Simulation summary

[r²SCAN+rVV10] Tl3AgU2S6 (C2/m): electrons per atom (filled shells, U 5f) = 2.9, band centre from the Fermi level (filled shells, U 5f) = -1.16 eV, electrons per atom (filled shells, S 3p) = 4.5, band centre from the Fermi level (filled shells, S 3p) = -3.34 eV
[DFT-r2SCAN] CaMgGe2 (Pnma): electrons per atom (filled shells, Ge 4s) = 1.6, band centre from the Fermi level (filled shells, Ge 4s) = -8.96 eV, electrons per atom (filled shells, Ge 4p) = 3.6, band centre from the Fermi level (filled shells, Ge 4p) = -3.15 eV
[r²SCAN+rVV10] C26H24MnN6O2S2 (P-1): electrons per atom (filled shells, N 2p) = 3.5, band centre from the valence band top (filled shells, N 2p) = -5.42 eV, electrons per atom (filled shells, H 1s) = 0.7, band centre from the valence band top (filled shells, H 1s) = -6.98 eV, electrons per atom (filled shells, Mn 3d) = 5.2, band centre from the valence band top (filled shells, Mn 3d) = -2.25 eV
[DFT-r2SCAN] Ti2MnB2 (P4/mbm): electrons per atom (filled shells, Ti 3d) = 2.9, band centre from the Fermi level (filled shells, Ti 3d) = -2.16 eV, electrons per atom (filled shells, Mn 3d) = 5.9, band centre from the Fermi level (filled shells, Mn 3d) = -1.49 eV, electrons per atom (filled shells, B 2p) = 2.7, band centre from the Fermi level (filled shells, B 2p) = -3.11 eV